Formula	Symmetry	Functional	Remark	Heat of formation [eV per atom]	measured
δ1-molybdenum mononitride	-	DFT (PBE)	-	-0.32	MoN (phase not stated): formation enthalpy = -17 kcal/mol
AlGaIn2O6	P-6m2, no. 187	PBEsol+D3(BJ)	doubtful: it includes the strain energy of another functional's geometry	-2.09	-